| Formula | Case | Functional | Remark | Result |
|---|---|---|---|---|
| bare anatase TiO2(101) | ordered monolayer of the carboxylic acid C9H18O2 (R-COOH → RCOO* + H*, R = octyl, H* on a surface anion) | optB88-vdW on rev-vdW-DF2 geometries | this kind of calculation missed its lab check; at one density or more, protons moved, so the layer isn't quite the equation's product | grafting density giving the lowest per-molecule energy (of 2.58, 3.45 and 5.17) 2.58 molecules/nm² |
| bare Ru(0001) | ordered monolayer of the carboxylic acid C12H24O2 (R-COOH → RCOO* + ½ H2, R = undecyl) | optB88-vdW on rev-vdW-DF2 geometries | this kind of calculation missed its lab check | grafting density giving the lowest per-molecule energy (of 3.97, 4.54 and 5.29) 4.54 molecules/nm² |
| Ir(111) (clean surface) | ordered monolayer of the phosphonic acid C12H27O3P (R-PO(OH)2 → RPO3H* + ½ H2, R = dodecyl) | rev-vdW-DF2 | this kind of calculation missed its lab check | grafting density giving the lowest per-molecule energy (of 3.93, 4.49 and 5.24) 3.93 molecules/nm² |
| bare Cu(111) | ordered monolayer of the phosphonic acid C12H11O3P (R-PO(OH)2 → RPO3H* + ½ H2, R = biphenyl-4-yl) | optB88-vdW on rev-vdW-DF2 geometries | this kind of calculation missed its lab check | grafting density giving the lowest per-molecule energy (of 3.64, 4.55 and 5.21) 3.64 molecules/nm² |
| adsorbate-free monoclinic ZrO2(-111) surface | ordered monolayer of the carboxylic acid C19H38O2 (R-COOH → RCOO* + H*, R = octadecyl, H* on a surface anion) | optB88-vdW on rev-vdW-DF2 geometries | this kind of calculation missed its lab check | grafting density that minimizes the energy per molecule (candidates 2.25 and 4.51) 2.25 molecules/nm² |
| bare monoclinic WO3(001) | ordered monolayer of the carboxylic acid C12H24O2 (R-COOH → RCOO* + H*, R = undecyl, H* on a surface anion) | BEEF-vdW on rev-vdW-DF2 geometries | this kind of calculation missed its lab check; at one density or more, protons moved, so the layer isn't quite the equation's product | grafting density that minimizes the energy per molecule (candidates 1.84 and 3.69) 3.69 molecules/nm² |
| Mo(110) (clean surface) | ordered monolayer of the alkyne C8H6 (R-C≡CH → RCC* + ½ H2, R = phenyl) | BEEF-vdW on rev-vdW-DF2 geometries | this kind of calculation missed its lab check | grafting density giving the lowest per-molecule energy (of 3.58, 4.09 and 4.77) 3.58 molecules/nm² |
| Co(0001) (clean surface) | ordered monolayer of the phosphonic acid C8H19O3P (R-PO(OH)2 → RPO3* + H2, R = octyl) | optB88-vdW on rev-vdW-DF2 geometries | this kind of calculation missed its lab check | grafting density giving the lowest per-molecule energy (of 3.17, 3.81 and 4.76) 4.76 molecules/nm² |
| Ag(111) (clean surface) | ordered monolayer of the carboxylic acid C19H38O2 (R-COOH → RCOO* + ½ H2, R = octadecyl) | optB88-vdW on rev-vdW-DF2 geometries | this kind of calculation missed its lab check | grafting density giving the lowest per-molecule energy (of 3.97, 4.63 and 5.56) 5.56 molecules/nm² |
| clean α-Al2O3(0001) surface | ordered monolayer of the carboxylic acid C7H6O2 (R-COOH → RCOO* + H*, R = phenyl, H* on a surface anion) | rev-vdW-DF2 | this kind of calculation missed its lab check | grafting density giving the lowest per-molecule energy (of 2.56, 3.41 and 5.11) 3.41 molecules/nm² |
| bare Cu2O(111) | ordered monolayer of the sulfonic acid C4H10O3S (R-SO3H → RSO3* + H*, R = butyl, H* on a surface anion) | BEEF-vdW on rev-vdW-DF2 geometries | this kind of calculation missed its lab check; a non-stoichiometric surface may be more stable; at one density or more, not every molecule is bonded to the surface; at one density or more, protons moved, so the layer isn't quite the equation's product; at one density or more, includes a rearrangement of the surface | grafting density that minimizes the energy per molecule (candidates 3.23 and 4.84) 3.23 molecules/nm² |
| bare W(110) | ordered monolayer of the carboxylic acid C13H10O2 (R-COOH → RCOO* + ½ H2, R = biphenyl-4-yl) | r2SCAN+rVV10 on rev-vdW-DF2 geometries | this kind of calculation missed its lab check; at one density or more, a carboxylate has bent over, and binds through its carbon too | grafting density giving the lowest per-molecule energy (of 3.54, 4.04 and 4.72) 4.72 molecules/nm² |
| Ta(110) (clean surface) | ordered monolayer of the carboxylic acid C19H38O2 (R-COOH → RCOO* + ½ H2, R = octadecyl) | rev-vdW-DF2 | this kind of calculation missed its lab check; at one density or more, a carboxylate has bent over, and binds through its carbon too | grafting density giving the lowest per-molecule energy (of 3.72, 4.35 and 5.21) 4.35 molecules/nm² |
| adsorbate-free monoclinic HfO2(001) surface | ordered monolayer of the thiol C8H18S (R-SH → RS* + H*, R = octyl, H* on a surface anion) | BEEF-vdW on rev-vdW-DF2 geometries | this kind of calculation missed its lab check; at one density or more, includes a rearrangement of the surface | grafting density that minimizes the energy per molecule (candidates 2.53 and 3.79) 2.53 molecules/nm² |
| clean TiN(100) | ordered monolayer of the carboxylic acid C11H5F17O2 (R-COOH → RCOO* + ½ H2, R = 1H,1H,2H,2H-perfluorodecyl) | rev-vdW-DF2 | this kind of calculation missed its lab check | grafting density giving the lowest per-molecule energy (of 2.8, 3.2 and 3.74) 3.20 molecules/nm² |
| α-cristobalite SiO2(101) with 4.9 single silanols per nm² | ordered monolayer of the silanetriol C4H12O3Si (O-H* + R-Si(OH)3 → O-Si(OH)2R* + H2O, R = butyl) | rev-vdW-DF2 | this kind of calculation missed its lab check; the silanes aren't cross-linked | grafting density that minimizes the energy per molecule (candidates 2.45 and 4.9) 2.45 molecules/nm² |
| Au(111) (clean surface) | ordered monolayer of the thiol C11H24S (R-SH → RS* + ½ H2, R = undecyl) | rev-vdW-DF2 | this kind of calculation missed its lab check; without the metal adatoms that real thiolates bind; without the herringbone reconstruction | grafting density giving the lowest per-molecule energy (of 3.92, 4.58 and 5.49) 4.58 molecules/nm² |
| H-capped Si(111) (every first-layer Si bearing a single H) | ordered monolayer of the alkene C20H40 (Si-H* + R-CH=CH2 → Si-CH2CH2R*, R = octadecyl) | rev-vdW-DF2 | this kind of calculation missed its lab check | grafting density giving the lowest per-molecule energy (of 3.13, 3.91 and 5.21) 3.91 molecules/nm² |
| 4H-SiC(0001), with one OH on each top Si atom | ordered monolayer of the silanetriol C18H40O3Si (O-H* + R-Si(OH)3 → O-Si(OH)2R* + H2O, R = octadecyl) | r2SCAN+rVV10 on rev-vdW-DF2 geometries | this kind of calculation missed its lab check; on the hexagonally stacked one of this polytype's two terraces; the silanes aren't cross-linked; at one density or more, a proton has passed between the heads, so the equation gives their average form | grafting density giving the lowest per-molecule energy (of 3.49, 4.07 and 4.88) 4.07 molecules/nm² |